Computed values

amorphous InGaZnO_x (In/Ga/Zn molar ratio 2/1/1), hydroxyl's O at interstitial H (charge -1; with two electrons trapped on metals) by r2SCAN (remark: such values missed their lab check; a learned potential made the glass; most sites may ionize in a larger cell; some sites aren't minima in HSE06; most sites include a lasting rearrangement of the glass; most sites are probably less stable than at charge +1) -> mean absolute ¹⁷O NQCC (C_Q) of 33 oxygen sites 5.33 MHz, unsigned ¹⁷O QCC (C_Q), min. over 33 sites 2.08 MHz, max abs(C_Q) of ¹⁷O over 33 sites 7.01 MHz, 1σ spread in the magnitude of C_Q(¹⁷O) across 33 sites 1.04 MHz, absolute value of C_Q(¹⁷O), averaged over the 6 sites with 2 In + 1 Zn coordination 5.56 MHz
a-Ga-Zn-O (cation ratio Ga:Zn = 1:1), hydroxyl's O at interstitial H (charge +1) by HSE06 on r2SCAN geometries (remark: such values missed their lab check; a learned potential made the glass; some sites include a lasting rearrangement of the glass) -> absolute value of C_Q(¹⁷O), averaged over the 9 sites with 1 Ga + 2 Zn coordination 4.85 MHz, mean absolute value of C_Q(O-17) over the 5 sites bonded to 3 Zn 5.76 MHz
amorphous InGaZnO_x (In/Ga/Zn molar ratio 1/4/1), O atom (of those within 4 Å) whose 1s level changes most at an O vacancy (charge +2) by r2SCAN (remark: such values missed their lab check; a learned potential made the glass; most sites include a lasting rearrangement of the glass) -> mean absolute ¹⁷O NQCC (C_Q) of 34 oxygen sites 4.80 MHz, unsigned ¹⁷O QCC (C_Q), min. over 34 sites 2.10 MHz, max abs(C_Q) of ¹⁷O over 34 sites 7.49 MHz, 1σ spread in the magnitude of C_Q(¹⁷O) across 34 sites 1.33 MHz, absolute value of C_Q(¹⁷O), averaged over the 4 sites with 2 Ga + 1 Zn coordination 5.46 MHz, mean absolute value of C_Q(O-17) over the 11 sites bonded to 3 Ga 5.49 MHz
amorphous InGaZnO_x (In/Ga/Zn molar ratio 2/1/2), O atom (of those within 4 Å) whose 1s level changes most at an O vacancy holding two H (charge 0) by HSE06 on r2SCAN geometries (remark: such values missed their lab check; a learned potential made the glass; some sites include a lasting rearrangement of the glass) -> mean absolute ¹⁷O NQCC (C_Q) of 7 oxygen sites 3.13 MHz, unsigned ¹⁷O QCC (C_Q), min. over 7 sites 2.25 MHz, max abs(C_Q) of ¹⁷O over 7 sites 3.95 MHz, 1σ spread in the magnitude of C_Q(¹⁷O) across 7 sites 0.58 MHz
amorphous InGaZnO₄ cooled from the melt at 3 K/ps, O atom (of those within 4 Å) whose 1s level changes most at an O vacancy holding one H (charge -1; with two electrons trapped on metals) by LAK on r2SCAN geometries (remark: such values missed their lab check; a learned potential made the glass; some sites may ionize in a larger cell; some sites include a lasting rearrangement of the glass; most sites are probably less stable than at charge +1) -> absolute value of C_Q(¹⁷O), averaged over the 4 sites with 1 In + 2 Ga coordination 3.53 MHz, mean magnitude of the nuclear quadrupole coupling constant C_Q of ¹⁷O over the 6 sites bonded to 1 In, 1 Ga and 1 Zn 4.24 MHz
a-Ga-Zn-O (cation ratio Ga:Zn = 5:1), O atom (of those within 4 Å) whose 1s level changes most at an O vacancy holding two H (charge 0) by HSE06 on r2SCAN geometries (remark: such values missed their lab check; a learned potential made the glass; some sites include a lasting rearrangement of the glass) -> mean absolute ¹⁷O NQCC (C_Q) of 8 oxygen sites 5.67 MHz, unsigned ¹⁷O QCC (C_Q), min. over 8 sites 4.11 MHz, max abs(C_Q) of ¹⁷O over 8 sites 7.35 MHz, 1σ spread in the magnitude of C_Q(¹⁷O) across 8 sites 0.92 MHz
amorphous InGaZnO_x (In/Ga/Zn molar ratio 1/3/6), O atom (of those within 4 Å) whose 1s level changes most at an O vacancy holding two H (charge 0) by HSE06 on r2SCAN geometries (remark: such values missed their lab check; a learned potential made the glass; some sites include a lasting rearrangement of the glass) -> mean absolute ¹⁷O NQCC (C_Q) of 8 oxygen sites 4.21 MHz, unsigned ¹⁷O QCC (C_Q), min. over 8 sites 2.50 MHz, max abs(C_Q) of ¹⁷O over 8 sites 6.13 MHz, 1σ spread in the magnitude of C_Q(¹⁷O) across 8 sites 1.30 MHz
amorphous In-Ga-Zn oxide (In:Ga:Zn = 10:1:1), O atom (of those within 4 Å) whose 1s level changes most at interstitial H (charge -1) by r2SCAN (remark: such values missed their lab check; a learned potential made the glass; some sites aren't minima in HSE06; some sites include a lasting rearrangement of the glass; most sites probably have a lower form) -> mean absolute ¹⁷O NQCC (C_Q) of 28 oxygen sites 3.40 MHz, unsigned ¹⁷O QCC (C_Q), min. over 28 sites 0.89 MHz, max abs(C_Q) of ¹⁷O over 28 sites 5.59 MHz, 1σ spread in the magnitude of C_Q(¹⁷O) across 28 sites 1.40 MHz, mean absolute value of C_Q(O-17) over the 10 sites bonded to 3 In 4.29 MHz, absolute value of C_Q(¹⁷O), averaged over the 6 sites with 3 In + 1 Ga coordination 2.76 MHz